r²SCAN, at 300 K with vibrations run on tetragonal Re4Al3 (I4/mmm, No. 139) finished: r2SCAN volume at 300 K including vibrational effects = 14.22 Å³/atom
r²SCAN run on (100)-oriented orthorhombic NaMgBr2Cl surface (Pnma, No. 62) finished: γ_surf = 0.3 J m⁻²